DFT results

At the r2SCAN level, Mn2IrCo2PtAl2 (P-4m2) shows a bulk modulus B of 192 GPa.
According to PET-OMAD-S (machine-learned potential), AsCs2PSr2 (P4mm, #99) (remark: without LO-TO splitting) has a top zone-centre optical mode of 189 cm-1.